DFT results

With HSE, we obtain for a Sb substitutional on Al in luzonite Ga$_3$AlAs$_4$ (an ordered alloy) a zero phonon line (hole capture at charge +1) of 0.92 eV, a relaxation energy (hole capture at charge +1) of 0.20 eV, a mean phonon energy (hole capture at charge +1) of 24 meV, a lower bound on the Huang Rhys factor (hole capture at charge +1) of 8.5, a classical barrier to nonradiative capture (hole capture at charge +1) of 0.63 eV and an emission peak if radiative (hole capture at charge +1) of 0.72 eV.
Calculations on the complex formed by a Sn substitutional on Si and a Si-site vacancy in α-quartz SiO$_2$ (net spin 0 μB at charge -2 and 1 μB at charge -3) with HISS (remark: the same atoms are lower as another defect; a lower electronic state was found; it has rearranged away from the named sites; one charge is never the lowest (negative U); an unsure charge correction; such values missed their lab check) yield a vertical photoionization energy (electron release from charge -3) of 7.45 eV and a vertical emission energy if radiative (hole capture at charge -3) of 1.53 eV.
With rev-vdW-DF2, we obtain for Rh* on Si-terminated MnP-type RhSi(011), axes b < a < c, pre-covered by 7.6 Cl/nm² (1.58 nm² cell) (remark: the surface itself rearranges) a net Bader charge on the adsorbate of -0.33 e, a work function change on adsorption of 0.01 eV and a highest harmonic wavenumber of the adsorbate of 233 cm-1.
With detailed balance with unit sticking on RPBE//rev-vdW-DF2, we obtain for HfI$_4$ adsorbed on the Hf/N-terminated HfN(100) surface (remark: the same calculation in rev-vdW-DF2 missed its lab check on binding energies) a log10 of the desorption rate constant in s⁻¹ (200 °C) of -9.8, a log10 of the desorption rate constant in s⁻¹ (300 °C) of -4.9 and a log10 of the desorption rate constant in s⁻¹ (400 °C) of -1.5.